## Cd2SeS in I-42d, temperature: 300
r2SCAN results
lattice thermal conductivity along c at 300 K by the Boltzmann equation in r2SCAN: 8.11 W/(m K)

## ZnAlON in P3m1, temperature: 300
r2SCAN results
lattice thermal conductivity along c at 300 K by the Boltzmann equation in r2SCAN: 45.79 W/(m K)
rise in the lattice thermal conductivity in r2SCAN at 300 K with one isotope of each element: 8.5 %